Simulation summary

- MgZn₃ (P6₃/mmc): r2SCAN meta-GGA colour CIELAB (L*) 93, colour CIELAB (a*) 1, colour CIELAB (b*) -1, colour CIELAB (C*) 1
- Mg₂RhGeSi (C2/m): r2SCAN meta-GGA colour CIELAB (L*) 73, colour CIELAB (a*) 5, colour CIELAB (b*) -3, colour CIELAB (C*) 6
- Ti₄Fe₃Ni (Pmmm): r2SCAN meta-GGA colour CIELAB (L*) 76, colour CIELAB (a*) 2, colour CIELAB (b*) 1, colour CIELAB (C*) 3
- Mg₃Ag₂Al₄ (C2/m): r2SCAN meta-GGA colour CIELAB (L*) 88, colour CIELAB (a*) 1, colour CIELAB (b*) -3, colour CIELAB (C*) 3
- TiTa2Pt (Ama2): r2SCAN meta-GGA colour CIELAB (L*) 85, colour CIELAB (a*) -2, colour CIELAB (b*) 2, colour CIELAB (C*) 3
- LaCo₃Sn₂ (P6₃/mmc): r2SCAN meta-GGA colour CIELAB (L*) 75, colour CIELAB (a*) -1, colour CIELAB (b*) 4, colour CIELAB (C*) 4
- Mg₂Ni₃Ge (R3̄m): r2SCAN meta-GGA colour CIELAB (L*) 79, colour CIELAB (a*) 3, colour CIELAB (b*) 7, colour CIELAB (C*) 7
- ScNbB4 (Immm): r2SCAN meta-GGA colour CIELAB (L*) 77, colour CIELAB (a*) 1, colour CIELAB (b*) 2, colour CIELAB (C*) 3